DFT results

C4H12Br4FeN in F-43m by DFT-LDA → maximum site-projected spin moment 3.621 μB
Co4SrBaO8 in P-3, uniaxial [0001] strain of -3% by hybrid DFT (HSE06) → maximum site-projected spin moment 2.917 μB
MoCo3B2 in P6/mmm, on the lattice of NbCo3B2 by DFT (PBEsol) → maximum site-projected spin moment 0.000 μB
AgCr2Se4 in Fd-3m, moments aligned ↑↑↓↓ by DFT (PBEsol) → maximum site-projected spin moment 2.684 μB, E − E(FM start) 112.6 meV per Cr atom, electronic DOS in a window of about ±0.4 eV centered on the Fermi energy 0.548 states/eV per atom